Simulation summary

clean Ge(001)-2×1, reaction GaCl3(g) → GaCl2* + Cl* (dissociative adsorption; the two halves go to opposite ends of two neighbouring dimers) at whichever two nearby dimer atoms give the lowest path (bare Ge and bare Ge), 2.56 nm² cell; RPBE//r2SCAN+rVV10 (remark: r2SCAN+rVV10 missed its lab check on barriers; a higher saddle may lie on the way; a lower path may exist; other bonds change too); reverse barrier 0.55 eV
non-defect Zn-O bond near the interface of a-InGaZnO$_4$ covered by a-SiO$_2$, 0.6 Å into the amorphous SiO2 from interface 1, total charge 0, reaction: Zn-O + HF → Zn-F + H-O; r2SCAN + transition-state theory with a kT/h prefactor (remark: one path at one site in one model; not checked against measurements); log10 of the zero-point-corrected forward rate per second (at 125 °C) -1.6; log10 of the zero-point-corrected forward rate per second (at 400 °C) 4.6
ZnF2(110), ligand transfer F* + BCl3 → Cl* + BFCl2, which hands Cl to a top Zn atom (originally bonded to 5 F), 1.65 nm² cell; RPBE//r2SCAN+rVV10 (remark: not checked against measurements); adsorption energy before reaction (negative if bound) 0.00 eV; reaction energy (from the separated reactants to the separated products) -0.62 eV
CH$_3$O* → CH$_3$* + O* on Ru(0001); rev-vdW-DF2 (remark: not checked against measurements); reaction energy (each species adsorbed separately) -1.00 eV
c-Si, substitutional S impurity, in the q = +2 charge state; DFT-r2SCAN; displacement of S from the lattice site 0.01 Å
amorphous SiO$_2$ with a free OH density of 1.4 nm⁻², etch step (*O)2SiF2 + HF(g) + HF(g) → (*O)SiF3 + *OH + HF(g) (HF breaking the Si-O back bond, with a second HF as the proton's relay; once the site has reacted with 1 HF), central Si with r(Si–F) = 1.58, 1.58 Å and r(Si–O) = 1.59, 1.60 Å before reaction, scissile bond 1.60 Å, A$_{cell}$ = 1.45 nm²; r2SCAN+rVV10 (remark: this method missed its lab check on barriers; a lower adsorbed state, with the proton already passed, may exist; one patch of a glass that a learned potential made; one site of one small amorphous model; the surface is metastable, as it has a lower form); activation barrier (from the adsorbed state) 0.60 eV
an O vacancy in a stack of monoclinic HfO2(010) between W(110) electrodes with 5.6 more O per nm², 9.1 Å from the electrode's outer plane at interface 2, in the monoclinic HfO2, at a site bonded to 3 Hf, 9.4×10¹³ per cm²; DFT-HSE06 (remark: one site in one model; another charge is nearly as low); charge state at the electrode's Fermi level 1 e; number of Bader electrons that the electrode gains from the defect 0.40; shortest distance across the vacancy, Hf-Hf 3.46 Å
OH-terminated α-Al$_2$O$_3$(0001) with 15.3 bridging OH nm⁻², band of the bend of OH bonded to two Al and Hf (mixed with the symmetric Hf-O stretch of O bonded to two Al and Hf; the 2nd highest in wavenumber of 3 such; 2 modes per cell) at the reacting site after the step O-H* + O-HfCl3* → (O)2HfCl2* + HCl (earlier: HfCl4 binds at O-H and loses Cl as HCl), 1.4 nm² per periodic cell; r2SCAN+rVV10 (remark: such values missed their lab check in r2SCAN+rVV10; the product may have lower forms); harmonic wavenumber (intensity-weighted mean) 878 cm-1